Calculated properties

crystal, system, functional, remark, result
molecular O2 interstitial defect in a-InGaZnO4 cooled at a rate of 3 K ps⁻¹, "at a site beside a void where it rests at charge 0 as a triplet O2 molecule, with O bonded to In at 2.58 Å, and O bonded to no metal", HISS, "a learned potential made the glass; not checked against measurements, and a related check on crystals missed; one site in one model", correlation energy U including structural relaxation 0.27 eV
"C vacancy close to the SiO2/4H-SiC interface, SiO2 covering both polar faces of the 4H-SiC", "3.1 Å into the 4H-SiC from interface 2, the C face, (000-1), of 4H-SiC against SiO2, at a site bonded to 4 Si", HISS, one site in one model; the carrier is trapped on other atoms nearby; the same calculation in HSE06 missed its lab check, effective correlation energy U for defect charge q = +1 0.20 eV; effective correlation energy U for defect charge q = 0 1.14 eV; effective correlation energy U for defect charge q = -1 0.29 eV